{"compound": "Nb2O5 with an amorphous structure", "system": "reaction Nb-O + HBr → Nb-Br + H-O of one molecule with one Nb-O bond, at one 2.15 Å bond picked for a low product, with the attacked Nb bonded to 6 O, and the leaving O to 3 Nb at angles of 100° and 103° to the bond, in the product", "method": "r²SCAN+rVV10", "remark": "a learned potential made the glass; other bonds change too; the molecule splits at another bond first; the attacked bond doesn't fully break", "Bader charge of the attacked Nb [e]": 2.69, "Bader charge of the leaving O [e]": -1.28, "Bader charge of the molecule's Br [e]": -0.47, "Bader charge of the transferred H [e]": 0.66}